| Compound | Case | Functional | Remark | Result |
|---|---|---|---|---|
| fcc Cu(111)/N-terminated rocksalt TiN(111)/fcc Cu(111) heterostructure with a TiN thickness of 3 atomic planes | bottom layer first, near-coincidence cell with 13, 9 and 13 surface unit cells, strain no more than 1%, twist angles between neighbouring crystals' close-packed directions θ1 = 14°, θ2 = 14°, parallel lead orientations (no twin) | DFT (r2SCAN) | an idealized interface | net Bader charge per unit area of the lower Cu 5.8 e/nm²; total Bader net charge of the TiN divided by cross-sectional area -11.5 e/nm²; areal Bader charge density of the top Cu 5.8 e/nm² |
| fcc-Cu(111)/R-3m-CaSi2(11-20) interface | bottom-up sequence, lattice matching 12:1 (surface cells), largest strain 1.4%, in-plane rotation of close-packed rows 1° per successive crystal | DFT (r2SCAN) | an idealized interface | net Bader charge per unit area of the lower Cu -1.8 e/nm²; net Bader charge per area of the upper CaSi2 1.8 e/nm² |